{"compound": "HfZrRe2Si2", "space_group": "P-62m", "method": "SevenNet-0 (machine-learned potential)", "min. optical phonon freq. at Γ (imag. as negative) [cm⁻¹]": 58.02}
{"compound": "Sb4STe5", "space_group": "Pm", "system": "+3% uniaxial strain along [001]", "method": "PBE0", "computed bandgap energy [eV]": 1.10}
{"compound": "Cs2Sn2Cl3Br3", "space_group": "P4mm", "method": "DFT (LDA)", "remark": "doubtful: it includes the strain energy of another functional's geometry", "formation enthalpy [eV/atom]": -1.53}
{"compound": "TiSi", "space_group": "Cmmm", "system": "+1.5% biaxial strain in the (010) plane", "method": "PET-OMat-S (machine-learned potential)", "E_strained − E_unstrained [meV atom⁻¹]": 2.531, "direction-averaged in-plane stress σ_ip (positive for tension) [GPa]": 1.613}